[r2SCAN on r2SCAN+rVV10 geometries] (101) face of alpha-cristobalite SiO2 carrying 4.9 hydroxyls per square nanometre as single silanols, O atom (in a molecule with no bond to the surface; bonded to C and P; one of 3 alike) of intact adsorbed PO(OMe)3, surface concentration Γ = 0.61 nm⁻²: net Bader charge of the oxygen atom in the ground state = -1.35 e, atoms-in-molecules (AIM) charge on O with the core vacancy present and its charge counted = -0.76 e, change in adsorbate Bader electron population from the ground state to the core-hole state (overestimates electron transfer) = 0.06
[r2SCAN on r2SCAN+rVV10 geometries] amorphous HfO2 with 6.7 F per nm², surface O atom (bonded to 3 Hf, and to Ti of the adsorbate; 3.2 Å below the adsorbate-free surface's top heavy atom) beside intact adsorbed TiCl4, coverage 0.84 per nm² (remark: one small patch, and a learned potential made the glass; the surface is metastable, as it has a lower form; a bond of the surface opens): net Bader charge of the oxygen atom in the ground state = -1.34 e, atoms-in-molecules (AIM) charge on O with the core vacancy present and its charge counted = -0.84 e